Computed values

crystal	space group	system	method	computed E_gap [eV]	observed
NiCo2RuSi4	R-3m, rhombohedral	-	BLYP	0.00	-
rutile hafnia	P42/mnm, tetragonal	-	HSE06 hybrid DFT	5.66	HfO2 (phase not stated): band gap = 5.6 eV (approximate, gate dielectric)
KRbAu2O4	Amm2	-3% biaxial strain in the (001) plane	HSE06@PBE	3.26	-
WMoO6	-	sheet, -0.8% biaxial strain in its plane	HSE06@PBE	2.72	-
PdBeF6	R-3, rhombohedral	-2.4% equibiaxial strain in (0001)	DFT (PBE)	1.51	-
ZnMgSSe	P3m1, trigonal	-	HSE06@PBE	2.73	-
lithium chloride	P63mc, hexagonal	-	GW (G₀W₀@LDA)	8.77	LiCl (rock-salt, Fm-3m): band gap = 9.5 eV (approximate)
Sn2LaKO6	P4/mmm, tetragonal	+2% axial strain in the [001] direction	HSE06@PBE	2.98	-
GeBiSbSe4	-	freestanding sheet	HSE06 hybrid DFT	1.22	-
InGa2P3	I-4m2	+2.25% shear strain between [100] and [001]	GLLB-SC	2.12	-
VSn2Se6	-	freestanding sheet, isotropic in-plane strain of +1.5%	DFT-LDA	0.00	-
Al4GaP4As	R3m, rhombohedral	-	DFT-LDA	1.30	-
ScHgGe	F-43m	-	vdW-DF-cx	0.00	-
Cd2RhMn	Fm-3m, cubic	at a pressure of 4.5 GPa	DFT (PBE)	0.00	-
zinc-blende SiGe	F-43m	-1% biaxial strain in the (001) plane	DFT (PBEsol)	0.35	Si0.5Ge0.5 (alloy, amorphous): optical gap = 1.45 eV (film, hydrogenated a-Si,Ge:H, about 50 at.% Ge, glow discharge, Tauc plot)
NiIrDy2	Fm-3m, cubic	-	DFT (PBEsol)	0.00	-